Simulation summary

- Rb2AlCrF6 (space group Fm-3m): r2SCAN+U formation energy -3.07 eV/atom
- Ba<sub>2</sub>FeF<sub>6</sub> (space group I4/mmm, #139): r2SCAN+U formation energy -3.64 eV/atom